First-principles data

compound & symmetry & functional & result \\
\hline
YBiSb4O8BrCl & I4mm & SG4 & bulk modulus 80 GPa \\
Al₄As₄CdSe & R3m & LAK & hole mass (harmonic mean over directions) 0.353 m_e \\
I₂MgS₂Sr₂ & I4/mmm & DFT-HSE06 & shear modulus (Hill average) 18.26 GPa; Young's modulus (Hill average) 46.89 GPa; elastic constant C11 75.59 GPa; elastic constant C12 29.71 GPa; elastic constant C13 18.71 GPa; elastic constant C33 50.22 GPa \\
BaBi₂O₆ & Fddd & r²SCAN+rVV10 & hole mass (harmonic mean over directions) 1.940 m_e \\